formula & symmetry & system & functional & remark & result \\
\hline
La$_{2}$Si$_{2}$O$_{7}$ with an amorphous structure & - & one Ne atom & r2SCAN+rVV10 & not checked against measurements; a learned potential made the glass; in some cells counted from a lower form of the glass, or a structure isn't fully relaxed & solution energy at the lowest site (from the free gas, negative if bound, median over 5 cells) -0.01 eV; solution energy at the lowest site with zero-point energy (from the free gas, negative if bound, median over 5 cells) 0.02 eV \\
Ge dangling bond back-bonded to two Ge and one O near the HfO$_{2}$/Ge(001) interface & - & 0.4 Å into the Ge from interface 2, the lower (001) face of Ge against HfO2, total charge 0, reaction: Ge-H + H2O → Ge-OH + H2 & HISS & one path at one site in one model; an end point may not be fully relaxed; may include a change elsewhere in the stack; the path dips below its start; not checked against measurements & reaction energy (final less initial state) 0.00 eV \\
W_3 cluster on OH/H-terminated Si(100)-(2×1) (one OH and one H per dimer, all OH on the same side of the dimer row) & - & lowest form found, including any reaction with the surface & rev-vdW-DF2 & the same calculation in r2SCAN+rVV10 missed its lab check; may include a change of the surface itself; an atom lies within the surface; includes the cost of raising sunken adatoms to the surface; it reacts with the surface, and a lower structure may well be missing & binding energy per atom against isolated adatoms (positive if bound) 0.56 eV \\
the reaction CH3CH2I* → CH3CHI* + H* on Mo(110) precovered with 2.3 acac per nm² & - & 1.75 nm² cell, acac: acetylacetonate & rev-vdW-DF2 & not checked against measurements; an adsorbed state may be short-lived; the layer has a lower arrangement that the search missed & reaction energy (each species adsorbed separately) 0.06 eV \\
trigonal Ta$_{2}$N (ditantalum nitride) & P$\bar{3}$1m & zirconium incorporated on the tantalum sublattice (Zr$_{\mathrm{Ta}}$) & r2SCAN meta-GGA & not checked against measurements & solution energy (against bulk Zr and bulk Ta) -0.62 eV \\
regular C-O bond near the interface of SiO$_{2}$ on 4H-SiC(1$\bar{1}$00) & - & 0.4 Å into the amorphous SiO2 from interface 1, total charge 0, reaction: C-O + H2 → C-H + H-O & HISS & one path at one site in one model; may include a change elsewhere in the stack; not checked against measurements & forward barrier 2.75 eV; reverse barrier 4.41 eV; reaction energy (final less initial state) -1.67 eV \\
S-doped Σ11 (113)[1$\bar{1}$0] symmetric tilt grain boundary in fcc Ag & - & one solute atom per 0.70 nm² & r2SCAN meta-GGA & not checked against measurements & free-surface segregation energy from a substitutional site in bulk Ag (negative if bound) (solute at its most stable site on either fracture surface) -1.35 eV \\
bare Au(111) & - & ordered monolayer of the amine C8H19N (R-NH2 → RNH2*, R = octyl), 5.49 molecules per nm², 2 per cell & rev-vdW-DF2 & this kind of calculation missed its lab check; such tilts were far too large; without the herringbone reconstruction; not every molecule is bonded to the surface & mean tilt of the tails from the surface normal 27 degrees \\